Computed values

Q: What does r2SCAN on HSE06 geometries give for the Li interstitial adjacent to a Ti-on-Hf substitution in baddeleyite-type HfO2 (charge 0, spin 1/2, about C1 symmetry, nucleus: Hf with 7 O at 2.04 to 2.25 Å, 3.37 Å from the atom with the most spin)?
A: The spin density integrated over the atom's Voronoi cell is 0.004 electrons.

Task: estimate the DLPNO-CCSD(T)/CBS//B3LYP-D4 plus ωB97M-V/SMD solvation result for the aqueous reaction HF + H10F2N4Si4 (SMILES F[Si]1(F)N[SiH2]N[SiH2]N[SiH2]N1) → SiF3(NHSiH2NHSiH2NHSiH2NH2) (undissociated molecules at 1 mol/L in pure water, no explicit solvent) (remark: checked against only a few measurements; the continuum hydrates HF too weakly).
Answer: Gibbs free energy of reaction at 25 °C -30.3 kJ mol⁻¹

Q: What does PBEsol ΔSCF on r2SCAN+rVV10 geometries give for a surface C atom (bonded to 3 C, and to Hf of the adsorbate; 0.1 Å above the adsorbate-free surface's top heavy atom) beside reacted Hf(NMe2)4 (split into C8H23HfN4 (on C) and H (on C)) on (2×1)-reconstructed bare diamond(100) surface with unbuckled dimers (areal coverage of 0.99 per square nanometer) (remark: its lab check passed, but had no case like this; other products may be lower)?
A: The BE(C 1s) relative to E_vac of the surface prior to adsorption (single-line experimental calibration) is 289.01 eV and the C 1s core-level shift with respect to the substrate line is -2.05 eV.

Q: What does rev-vdW-DF2 with spin-orbit coupling give for an anti-aligned MgBr2-on-GaSe bilayer in the AbbA CbA registry (sites labeled bottom to top, uppercase for anions and lowercase for cations, strained to the same lattice parameter) (remark: not checked against measurements)?
A: The E_VBM relative to the top-surface vacuum level, at k = Γ + 0.21(K − Γ) is -5.788 eV, the fraction of the VBM probability density in layer 1 from the bottom is 96 %, the fraction of the VBM probability density in layer 2 from the bottom is 4 %, the energy of the conduction band bottom at the zone centre with the top-side vacuum level set to zero is -4.057 eV, the proportion of the conduction-band-edge state localised in layer 1 from the bottom is 97 % and the proportion of the conduction-band-edge state localised in layer 2 from the bottom is 3 %.

Q: What does r2SCAN-D4//rev-vdW-DF2 give for gaseous InC6H16NO in the saturated vapor over solid In2(dmae)2(Me)4 (molecular crystal, space group Pna21) (remark: the same calculation in rev-vdW-DF2 missed its lab check on differences between like compounds; melting and decomposition are ignored; this method overstates metal-organics' vapor pressures, on average over tenfold)?
A: The molar fraction at a saturation vapour pressure of 1 Torr is 1.7e-05.

Q: What does transition-state theory on RPBE with r2SCAN+rVV10's prefactor give for an isolated Ni adatom at the B-type step (triangular microfacet) on Ag(111) (remark: the same calculation in r2SCAN+rVV10 missed its lab check on barriers; the prefactor is assumed, and may be tenfold off; only a scale, as the barrier is under 3 kT)?
A: The kex,down per path (T = 25 °C) is 3.9e+11 s⁻¹, the kex,down per path (T = 100 °C) is 5.5e+11 s⁻¹, the kex,down per path (T = 250 °C) is 8.1e+11 s⁻¹ and the kex,down per path (T = 400 °C) is 1e+12 s⁻¹.

Q: What does PBEsol on r2SCAN geometries give for vacancy-assisted Ag migration in RuTi [Pm-3m] (Ti-substitutional, in a pair with V_Ti, rich limits at Δμi = 0 or zero vacancy formation energy, whichever is reached first, without other compounds) (remark: the same calculation in r2SCAN missed its lab check; may not be converged with the cell's size; an upper bound; diffusion in real samples may be far faster)?
A: The Ru-rich activation energy for diffusion via equilibrium vacancies is 5.20 eV and the Ti-rich activation energy for diffusion via equilibrium vacancies is 6.71 eV.

Task: estimate the r2SCAN on HSE06 geometries result for Al on Y's site next to a vacancy of O in cubic Y2O3 [Ia-3] (charge +1, spin 1/2, on the Y site with 6 O at a mean 2.28 Å, about C1 symmetry, nucleus: O with 4 Y at 2.20 to 2.36 Å, 6.09 Å from the atom with the most spin) (remark: in a test radical the isotropic part was over 25% off the all-electron value).
Answer: a_iso(¹⁷O) -11.3 MHz and anisotropic ¹⁷O hyperfine coupling constant b (A∥ = a + 2b) -1.54 MHz

Q: What does optB88-vdW//rev-vdW-DF2 give for AlI3 adsorbed on Al/Rh-terminated RhAl(110) precovered with 5.9 Cl per nm² (1.01 nm² cell) (remark: the same calculation in rev-vdW-DF2 missed its lab check on clean surfaces; an adsorbate has partly split; a ligand has nearly left the adsorbed molecule; an adsorbed state may be short-lived; it may split as it lands)?
A: The ΔE_ads relative to the clean surface (positive = weaker adsorption) is 1.03 eV.

Q: What does PBEsol give for phosphorus-doped, titanium-deficient rutile TiO2 (4 P_Ti and 1 Ti vacancy per 12-formula-unit supercell) (most stable of the configurations tested, unstressed, C2 space group) (remark: not checked against measurements; the rutile cell is partly reconstructed)?
A: The calculated energy band gap is 2.54 eV.

Q: What does r2SCAN+rVV10 give for a bilayer of α-In2Se3-type Al2Se3 (fourfold side down) in AbBcA CaAbC stacking (site order: bottom to top, uppercase = anion) (remark: not checked against measurements; rough, as the gap is nearly or fully closed)?
A: The VB maximum at 0.24 of the Γ-to-M segment (upper vacuum level set to zero) is -6.855 eV, the fraction of the VBM probability density in layer 1 from the bottom is 0.00 %, the fraction of the VBM probability density in layer 2 from the bottom is 100 %, the CB edge position (M point) vs. top vacuum level is -6.727 eV, the proportion of the conduction-band-edge state localised in layer 1 from the bottom is 100 % and the proportion of the conduction-band-edge state localised in layer 2 from the bottom is 0.00 %.

Q: What does rev-vdW-DF2//r2SCAN+rVV10 give for the ligand transfer Cl* + Zn(C2H5)2 → C2H5* + ZnCl(C2H5), which hands C2H5 to a top Zn atom (originally bonded to 4 Cl) on (100) crystal face of the δ form of ZnCl2 (simulation cell with a 1.82 nm² cross-section parallel to the surface) (remark: r2SCAN+rVV10 missed its lab check on barriers; a lower path may exist; the saddle may be that of another motion)?
A: The forward activation barrier starting from the adsorbed reactant is 0.69 eV, the transition-state energy relative to the separated reactants is 0.24 eV, the reverse barrier from an intermediate is 0.18 eV and the overall activation barrier including product desorption (maximum energy increase from any state to a subsequent one) is 0.88 eV.